Simulation summary

At the r²SCAN+rVV10 level, the band of the O-H stretch of weakly hydrogen-bonded OH bonded to Si (the higher in wavenumber of 2 such; one mode per cell) at the reacting site before the step Hf-O-H* + TiCl4 → Hf-O-TiCl3* + HCl (earlier: HfCl4 binds at O-H and loses Cl as HCl, then H2O replaces the grafted group's Cl with OH, releasing HCl (three times)) on α-cristobalite SiO2(101) surface with 4.9 single silanol groups per nm² (cell area 1.6 nm²) (remark: not checked against measurements) shows an IIR per cell (E ⊥ surface) of 3.5 km/mol.